Simulation summary

- In (101) [I4/mmm] on top of Co₂AlSi₂ (011̄1) [P3̄m1], coincidence cell 3: r²SCAN+rVV10 ideal work of separation (W_sep) 1.88 J m⁻², d_min (film–substrate) 2.60 Å, contact potential difference Φ(In) − Φ(Co₂AlSi₂) -0.738 eV
- Pmmn Ag3Sn(100) on Cmce Bi2TeO6(110): r²SCAN+rVV10 (remark: this method failed a lab check: work of separation) ideal work of separation (W_sep) 1.19 J m⁻²
- I-4 Cu2ZnSnS4(001) on I-42m Cu2ZnGeSe4(001), fit 2: r²SCAN+rVV10 ideal work of separation (W_sep) 1.17 J m⁻², d_min (film–substrate) 2.26 Å, dipole-induced potential shift at the interface 0.453 eV
- MgF₂ (110) [P4₂/mnm] on top of CdSe (110) [F4̄3m]: r²SCAN+rVV10 ideal work of separation (W_sep) 0.291 J m⁻², d_min (film–substrate) 2.43 Å, dipole-induced potential shift at the interface -0.0413 eV
- SrO (100) [Fm3̄m] on top of CaWO₄ (001) [I4₁/a]: r²SCAN+rVV10 ideal work of separation (W_sep) 0.617 J m⁻², d_min (film–substrate) 2.60 Å, dipole-induced potential shift at the interface -0.394 eV
- GaAs (110) [F4̄3m] on top of SrZrO₃ (001) [Pnma]: r²SCAN+rVV10 ideal work of separation (W_sep) 1.29 J m⁻², d_min (film–substrate) 1.91 Å, dipole-induced potential shift at the interface 1.89 eV
- R-3m CsICl2(11-20) on P-6m2 InSe(0001): r²SCAN+rVV10 ideal work of separation (W_sep) 0.226 J m⁻², d_min (film–substrate) 3.76 Å, dipole-induced potential shift at the interface 0.143 eV
- Ag (111) [Fm3̄m] on top of Ca₂Sn (001) [Pnma]: r²SCAN+rVV10 (remark: this method failed a lab check: work of separation) ideal work of separation (W_sep) 1.45 J m⁻²